Calculated properties

Y2ZnIn (space group Fm-3m) / r2SCAN / V/N 24.7 A^3/atom
Ba3Pd4Si4 (space group Immm) / r2SCAN / V/N 22.9 A^3/atom